{"formula": "amorphous SiO₂ with 4.1 OH/nm²", "case": "(cyclopentadienyl)indium adsorbed, lateral cell area: 1.45 nm²", "xc": "r2SCAN+rVV10", "remark": "one patch of a glass that a learned potential made; the reference surface relaxed to a lower form; the slab has a lower form", "shift in the slab cell's dipole moment caused by adsorption (positive end towards vacuum counted as positive) [e Å]": -0.02, "zero-point energy (ZPE) contribution to the adsorption energy [eV]": 0.02, "entropy change on adsorption (harmonic approximation, 250 °C, 1 bar) [J/(mol K)]": -152}